GGA-PBEsol run on HgCu2GeSSe3(010) slab [Cm], t_film = 12.1 Å finished: surface energy = 0.51 J/m²
HSE run on FeSr2BaO5(010) slab [Immm], t_film = 11.7 Å (remark: doubtful: it includes the strain energy of another functional's geometry) finished: surface energy = 0.94 J/m²
HSE run on FeTlSe2(100) slab [C2/m], t_film = 10.3 Å (remark: not the ground state; doubtful: it includes the strain energy of another functional's geometry) finished: surface energy = 0.09 J/m²
GGA-PBEsol run on Rh3Sr2Sb4(001) slab [Fmmm], t_film = 6.6 Å finished: surface energy = 0.38 J/m²
r2SCAN+D3(BJ)-ATM run on TaInBaO5(010) slab [C2/c], t_film = 9.7 Å finished: surface energy = 2.13 J/m²
PET-OMat-S (machine-learned potential) run on Pt8Te(001) slab [I4/mmm], t_film = 4.0 Å finished: surface energy = 1.42 J/m²
GGA-PBEsol run on TiHfN2(001) slab [I41/amd], t_film = 8.7 Å finished: surface energy = 1.65 J/m²
r2SCAN+SOC run on SnBa5S6(010) slab [C2/m], t_film = 6.6 Å (remark: doubtful: it includes the strain energy of another functional's geometry) finished: surface energy = 0.76 J/m²
LDA run on CaBaAs2(11-20) slab [P-6m2], t_film = 11.8 Å (remark: doubtful: it includes the strain energy of another functional's geometry) finished: surface energy = 0.82 J/m²
r²SCAN run on Sc3Te2S2 [C2/m], (110) surface, 10.7 Å film finished: surface energy = 0.65 J/m²
r2SCAN+rVV10 run on Au2NiLa(110) slab [Cmcm], t_film = 11.5 Å finished: surface energy = 1.50 J/m²
HSE run on AgTi2(100) slab [I4/mmm], t_film = 7.3 Å (remark: doubtful: it includes the strain energy of another functional's geometry) finished: surface energy = 2.08 J/m²